Computed values

| formula | case | functional | remark | result |
|---|---|---|---|---|
| benzotriazole adsorbed on bare Cu2O(111) | coverage 0.81 per nm², intact | rev-vdW-DF2//r2SCAN+rVV10 | - | ΔE_ads (negative means binding) -1.75 eV |
| Si2H6 adsorbed on Si-terminated CoSi2(111) precovered with 16.1 Si per nm² | 1.12 nm² cell | rev-vdW-DF2 | this method missed its lab check on clean surfaces | binding energy to the surface (negative if bound) -0.35 eV; change in adsorption energy relative to the clean surface (positive = weaker binding) 0.00 eV |
| Rh(111) with adsorbed CH₃CHO | - | r2SCAN+rVV10//rev-vdW-DF2 | the same calculation in rev-vdW-DF2 missed its lab check; some starts fell apart, so it may be short-lived; the slab's lower magnetic state isn't used | binding energy to the surface (negative if bound) -1.28 eV; E_form (ref. CH₄(g), H₂O(g), H₂(g)) 1.60 eV |
| Mo(CO)₆ adsorbed on the (0001) face of β-Si₃N₄ carrying 6.0 × 10¹⁴ cm⁻² OH and 6.0 × 10¹⁴ cm⁻² NH | molecular adsorption, coverage 0.67 nm⁻² | RPA@PBEsol//r2SCAN+rVV10 | not checked against measurements; the surface is metastable, as it has a lower form | ΔE_ads (negative means binding) -0.52 eV |
| HNEtMe adsorbed on hydroxylated α-Al2O3(0001), with 15.3 bridging OH per nm² | coverage 0.73 per nm², intact | HSE06-D3//r2SCAN+rVV10 | not checked against measurements | ΔE_ads (negative means binding) -0.72 eV |
| SiH₄ on the bare NiO(100) surface | molecular adsorption, coverage 0.73 nm⁻² | rev-vdW-DF2//r2SCAN+rVV10 | not checked against measurements; no Hubbard U | ΔE_ads (negative means binding) -0.77 eV |
| H₂O adsorbate on monoclinic ZrO₂(001) bearing 7.5 bridging F per nm² from fluorination | molecular adsorption, coverage 0.93 nm⁻² | rev-vdW-DF2//r2SCAN+rVV10 | not checked against measurements | ΔE_ads (negative means binding) -1.10 eV |
| adsorbed BH₂OC(CH₃)(CHC(CH₃)(O)) on Pt(111) | - | rev-vdW-DF2 | this method missed its lab check | binding energy to the surface (negative if bound) -0.50 eV; formation energy relative to BH₃(g), H₂O(g), CH₄(g) and H₂(g) 3.05 eV |
| BiPh3 adsorbed on α-cristobalite SiO2(101) with 4.9 single silanols per nm² | molecular adsorption, coverage 0.61 nm⁻² | HSE06-D3//r2SCAN+rVV10 | the same calculation in r2SCAN+rVV10 missed its lab check | ΔE_ads (negative means binding) -1.31 eV |
| O₂ adsorbed on Ru/Si-terminated CsCl-type RuSi(110) | - | rev-vdW-DF2 | this method missed its lab check | binding energy to the surface (negative if bound) -1.60 eV; formation energy ΔEf with respect to gaseous H₂O and H₂ 3.25 eV |
| AlMe3 adsorbed on Si(111) with one F on each top Si atom | molecular adsorption, coverage 0.87 nm⁻² | HSE06-D3//r2SCAN+rVV10 | not checked against measurements; an idealized termination; counts from the monomer, though the vapour can be largely dimers | ΔE_ads (negative means binding) -0.43 eV |
| AlMe2Cl adsorbed on bare ZrN(100) | coverage 0.73 per nm², intact | rev-vdW-DF2 | the same calculation in r2SCAN+rVV10 missed its lab check; counts from the monomer, though the vapour can be largely dimers | ΔE_ads (negative means binding) -2.52 eV |
| MoCl₅ adsorbed on Si-terminated t-MoSi₂(112) | - | RPBE//rev-vdW-DF2 | the same calculation in rev-vdW-DF2 missed its lab check; some starts fell apart, so it may be short-lived | binding energy to the surface (negative if bound) -1.91 eV; ΔEf (vs. Mo(s), HCl(g), H₂(g)) -2.40 eV |
| Ir(211) with adsorbed SiF₂ | - | optB88-vdW//rev-vdW-DF2 | the same calculation in rev-vdW-DF2 missed its lab check | binding energy to the surface (negative if bound) -3.32 eV; E_form (ref. HF(g), SiH₄(g), H₂(g)) -4.52 eV |
| cyclo[CH₂CH₂CH₂CH₂CH₂](ads) on Ru(101̄1) | - | rev-vdW-DF2 | this method missed its lab check | binding energy to the surface (negative if bound) -0.67 eV; formation energy ΔEf with respect to gaseous CH₄ and H₂ 2.79 eV |
| Al/Ni-terminated NiAl(110) with adsorbed NH₂CH₂CH₂NH₂ | - | r2SCAN+rVV10//rev-vdW-DF2 | the same calculation in rev-vdW-DF2 missed its lab check | binding energy to the surface (negative if bound) -1.71 eV; E_form (ref. NH₃(g), CH₄(g), H₂(g)) 0.99 eV |